Simulation summary

the reaction N2* → 2 N* on Ru(0001) precovered with 9.8 NH per nm², 1.02 nm² cell by harmonic transition-state theory on r²SCAN+rVV10//rev-vdW-DF2 (remark: the same calculation in rev-vdW-DF2 missed its lab check on clean surfaces' barriers; the layer rearranges into a higher form than its reference, and a lower one may exist; the barrier may be too high, as the path starts above the reactants' lowest state) => log10 k_fwd (s⁻¹) at 200 °C -14.8, log10 k_fwd (s⁻¹) at 300 °C -10.1, log10 k_fwd (s⁻¹) at 400 °C -6.9
conversion of the ring species cyclo[CH2CHCHCH2CHCHCHCH]* to cyclo[CH2CHCHCHCHCHCHCH]* with release of H* onto Cu(111) by harmonic transition-state theory on r²SCAN+rVV10//rev-vdW-DF2 (remark: the same calculation in rev-vdW-DF2 missed its lab check on barriers) => log10 k_fwd (s⁻¹) at 200 °C 6.3, log10 k_fwd (s⁻¹) at 300 °C 7.6, log10 k_fwd (s⁻¹) at 400 °C 8.6, log10 of the reverse rate coefficient in s⁻¹ per surface site at 300 °C, for unit coverages of the reacting species 3.7, log10 of the reaction probability per gas-surface collision at 300 °C 0.0
loss of one H atom from adsorbed CH3CH2CH3 to the surface, forming CH3CHCH3* and H*, on Si-terminated TiSi2 (C54) (111) by harmonic transition-state theory on r²SCAN+rVV10//rev-vdW-DF2 (remark: the same calculation in rev-vdW-DF2 missed its lab check on barriers) => log10 k_fwd (s⁻¹) at 200 °C -3.2, log10 k_fwd (s⁻¹) at 300 °C -0.7, log10 k_fwd (s⁻¹) at 400 °C 1.1, log10 of the reverse rate coefficient in s⁻¹ per surface site at 300 °C, for unit coverages of the reacting species 0.6, log10 of the reaction probability per gas-surface collision at 300 °C -13.3
the reaction SiClF2* → SiF2* + Cl* on Si-terminated MnP-type RhSi(011) (axes b < a < c) by harmonic transition-state theory on r²SCAN+rVV10//rev-vdW-DF2 (remark: the same calculation in rev-vdW-DF2 missed its lab check on barriers; no saddle was found on the path) => log10 k_fwd (s⁻¹) at 200 °C 12.9, log10 k_fwd (s⁻¹) at 300 °C 13.0, log10 k_fwd (s⁻¹) at 400 °C 13.1, log10 of the reverse rate coefficient in s⁻¹ per surface site at 300 °C, for unit coverages of the reacting species 8.9